- copper aluminum sulfide (Cu3AlS4) [I-42m, no. 121]: GGA-PBEsol bulk modulus B 93 GPa
- zirconium gallium sulfide (Zr2GaS4) [P2/m, no. 10]: MACE-MPA-0 (machine-learned potential) bulk modulus B 27 GPa
- Hf-V-Al-In compound HfV2Al3In [Fmm2, no. 42]: HSE06 bulk modulus B 135 GPa
- CdRh2Zn [Fm-3m]: PET-OMAD-S (machine-learned potential) bulk modulus B 171 GPa
- Ti-Pd-In compound TiPdIn [P63/mmc, no. 194]: HSE06 bulk modulus B 135 GPa
- ZrPt2Cu [I4/mmm]: SevenNet-0 (machine-learned potential) bulk modulus B 202 GPa
- Ag-Ta-W-Mo compound AgTaWMo [Pmmm, no. 47]: PET-MAD-S 1.6 (machine-learned potential) bulk modulus B 217 GPa
- iridium palladium silicide (IrPdSi2) [Pmc21, no. 26]: GGA-PBEsol bulk modulus B 199 GPa
- Hf3NbC4 [P4/mmm]: PET-MAD-S 1.6 (machine-learned potential) bulk modulus B 233 GPa
- Au-Ag-In compound AuAg2In [Pmmm, no. 47]: PET-MAD-S 1.6 (machine-learned potential) bulk modulus B 79 GPa
- Ga2HgSeTe3 [P1, no. 1]: GGA-PBEsol bulk modulus B 32 GPa
- Hf-Ir-Cu-In compound HfIrCuIn [F-43m, no. 216]: PET-OMAD-S (machine-learned potential) bulk modulus B 167 GPa
- Ti-Mo-Au compound Ti3Mo3Au2 [R32, no. 155]: GGA-PBEsol bulk modulus B 202 GPa
- Sc-Pd-Au-In compound Sc6PdAuIn4 [I4/mmm, no. 139]: GGA-PBEsol bulk modulus B 84 GPa
- zirconium vanadium carbide (ZrV2C2) [R-3m, no. 166]: SevenNet-0 (machine-learned potential) bulk modulus B 188 GPa
- Zr-Zn-In compound Zr2ZnIn [Pmmm, no. 47]: HISS bulk modulus B 105 GPa
- Mo-Pt compound Mo4Pt [R-3m, no. 166]: PET-MAD-S 1.6 (machine-learned potential) bulk modulus B 219 GPa
- ZnBiCl [Cmcm]: HSE06+D3(BJ) bulk modulus B 33 GPa
- TaVN2 [Cmc21]: GGA-PBEsol bulk modulus B 356 GPa
- Ta-Mn-Ru compound TaMn4Ru [F-43m, no. 216]: HSE06 bulk modulus B 286 GPa
- Hg3CdSSe3 [Pm, no. 6]: GGA-PBEsol bulk modulus B 53 GPa
- KTlS [P3m1]: GGA-PBEsol bulk modulus B 18 GPa
- gold scandium sulfide (AuScS2) [R-3m, no. 166]: PET-OMAD-S (machine-learned potential) bulk modulus B 66 GPa
- hafnium cobalt phosphide (HfCoP) [P-62m, no. 189]: MACE-MPA-0 (machine-learned potential) bulk modulus B 223 GPa
- Lu-Rh-Pt-Au compound LuRhPtAu [Pmmm, no. 47]: PET-MAD-S 1.6 (machine-learned potential) bulk modulus B 162 GPa
- Ca-Pd-Zn-Ga compound CaPdZnGa [R3m, no. 160]: GGA-PBEsol bulk modulus B 61 GPa
- molybdenum tungsten nitride (Mo2WN6) [C222, no. 21]: BEEF-vdW bulk modulus B 96 GPa
- Sb2SSe2 [Pnnm, no. 58]: MACE-MPA-0 (machine-learned potential) bulk modulus B 17 GPa
- lithium magnesium mercury nitride (Li2MgHgN2) [R3m, no. 160]: PET-OMat-S (machine-learned potential) bulk modulus B 84 GPa
- indium gallium aluminum nitride (In3GaAlN5) [R3m, no. 160]: PET-OMat-S (machine-learned potential) bulk modulus B 136 GPa
- W-Ru-Al compound WRuAl2 [Ama2, no. 40]: SevenNet-l3i5 (machine-learned potential) (remark: doubtful: it relaxed to a cell whose proportions differ from the given one's by over 8%) bulk modulus B 171 GPa
- barium ruthenium nitride (BaRuN) [P42/mmc, no. 131]: MACE-MPA-0 (machine-learned potential) bulk modulus B 61 GPa